Q: What does OFR2 give for Cr₂Ni₅Rh (I4/mmm, No. 139)?
A: The average volume per atom is 11.2 Å³ per atom.